Calculated properties

- titanium niobium molybdenum sulfide Ti2NbMoS8 in Pmm2, No. 25, -2% uniaxial strain along [100]: r2SCAN+rVV10 maximum first-shell S–neighbour separation r_max 2.485 Å, average strain perpendicular to the loading direction 0.436 %